When a sheet of YMoSe3 (space group P3m1) (1 ML) is calculated with PBE+D3(BJ), the net magnetization is 0.2 μB per atom.
We ran PBE+D3(BJ) on a sheet of TiPS3 (space group R-3) (N = 3 layers) (remark: doubtful) and found that its net magnetization is 0.1 μB per atom.
When the (101) surface of barium manganese arsenide (BaMn2As2) (space group I4/mmm) (3.7 Å thick film) is calculated with PBE (remark: not the ground state), the net magnetization is 1.4 μB per atom.
We ran PBE on RuAg2(111) surface (space group Fm-3m) (3.6 Å thick film) and found that its net magnetization is 0.7 μB per atom.
When a (100) film of CoCuAl (thickness of about 7 Å, with substitution of the outermost Al by Ti) is calculated with PBE, the net magnetization is 0.1 μB per atom.
We ran HSE06 on elpasolite Rb2NaCoF6 and found that its net magnetization is 0.4 μB per atom.
We ran PBEsol on the (11-20) surface of FePt (space group R-3m) (8.1 Å film) and found that its net magnetization is 1.7 μB per atom.
We ran PBEsol on CeNiAs(11-20) surface (space group P63/mmc) (8.1 Å thick film) and found that its net magnetization is 0.3 μB per atom.
Experiment gives MnAu2Al (Fm-3m) a saturation moment per atom of 1.05 μB (L2_1). When MnAu2Al (space group Fm-3m) is calculated with PBE, the net magnetization is 1.0 μB per atom.
When RhCo (space group P-6m2) is calculated with PBE, the net magnetization is 1.2 μB per atom.
When a (101) film of MnGa (~9 Å thick ({111} of the parent cubic lattice), outermost Ga replaced by Al) is calculated with PBEsol, the net magnetization is 1.4 μB per atom.
When the (110) surface of Ru2CoNi (space group Pmmm) (6.3 Å film) is calculated with PBEsol (remark: doubtful), the net magnetization is 0.3 μB per atom.